Simulation summary

| Formula | Symmetry | Method | Result |
|---|---|---|---|
| Al2BeSiN4 | I-4, tetragonal | HSE06 | calculated band-gap energy 4.68 eV |
| SnGaInCdN4 | Pc, monoclinic | r2SCAN+rVV10 | formation energy from the elements -0.17 eV/atom |